Calculated properties

amorphous SiO2 with 4.1 OH per 100 Å² of surface, Hf(NO3)4 adsorbed on a full inhibitor layer of acetic acid (bound by AcOH + OH* → C2H3O2* + H2O; 3.4 per nm²), less one molecule per cell,, in-plane cell area 1.45 nm², pressure of the gas 10 Pa by transition-state theory on r2SCAN+rVV10 (remark: not checked against measurements; one patch of a glass that a learned potential made; the slab has a lower form; with estimated vibrations) -> log10 θeq of the intact molecule at 250 °C, neglecting reactions -1.7
cubic AlMo3 (Pm-3n), Cl in an interstitial position, Cl absorbed from Cl2 gas into its preferred site, coordinated to 3 Mo and 2 Al by r2SCAN meta-GGA (remark: not checked against measurements) -> energy of solution ΔE_sol (ZPE not included) 6.41 eV, solution energy E_sol including zero-point energy 6.46 eV
5L WS2 (AbA CaC AcA CaC AbA), site order: bottom to top, uppercase = anion by r2SCAN+rVV10 (remark: not checked against measurements) -> mean electrostatic potential at the atomic positions in layer 2 referenced to that in layer 1 (bottom layer counted first) 60.5 mV, interlayer electron transfer from layer 1 up to layer 2 -1.71 ×10¹² cm⁻², mean electrostatic potential at the atomic positions in layer 3 referenced to that in layer 2 (bottom layer counted first) 0.0 mV, interlayer electron transfer from layer 2 up to layer 3 0.03 ×10¹² cm⁻², mean electrostatic potential at the atomic positions in layer 4 referenced to that in layer 3 (bottom layer counted first) 0.0 mV, interlayer electron transfer from layer 3 up to layer 4 -0.03 ×10¹² cm⁻²
cubic AlRu (Pm-3m), freestanding 2.32 nm (110) film, 11 monolayers by PBEsol on rescaled r2SCAN geometries (remark: functionals differ widely on its moments) -> N(EF) 0.806 states/(eV atom)
a-InGaO (In:Ga = 2:1), O atom (bonded to 3 In; 2.92 Å from the defect) at an O vacancy holding one H (charge -1; as H on metal; the missing O was bonded to 2 In and 1 Ga; nearest metals In at 1.4 Å, In at 1.9 Å, Ga at 2.2 Å, In at 3.4 Å and In at 3.4 Å) by r2SCAN meta-GGA (remark: such values missed their lab check; a learned potential made the glass; metals trap two of the electrons, and in HSE06 such forms are almost never as stable as charge +1) -> ¹⁷O quadrupole coupling C_Q (eQV_zz/h) 2.93 MHz, EFG asymmetry parameter η 0.42
SiBr2* → SiBr* + Br* on the Si-terminated tetragonal MoSi2(112) surface by harmonic transition-state theory on rev-vdW-DF2 (remark: this method missed its lab check on barriers) -> base-10 logarithm of the forward reaction rate constant in s⁻¹ at 200 °C 10.7, base-10 logarithm of the forward reaction rate constant in s⁻¹ at 300 °C 11.0, base-10 logarithm of the forward reaction rate constant in s⁻¹ at 400 °C 11.2, reactive sticking coefficient at 300 °C (log10) 0.0
amorphous Ga2O3, Ga atom (bonded to 6 O at 1.89 to 2.14 Å), defect-free, quenched sample 4 by r2SCAN meta-GGA (remark: such values missed their lab check; a learned potential made the glass) -> nuclear quadrupole coupling constant C_Q of ⁷¹Ga -17.0 MHz, EFG asymmetry parameter η 0.81
Σ59 (553)[1-10] symmetric tilt grain boundary in rock-salt TiC by r2SCAN meta-GGA (remark: not checked against measurements) -> ideal work of separation 5.12 J m-2